DFT results

| Crystal | Space group | System | Theory | Energy of formation [eV] |
|---|---|---|---|---|
| CaCuPtGe2 | I-4m2 | neutral Ca vacancy, 25-atom cell, from the pure elements | GGA-PBEsol | 3.42 |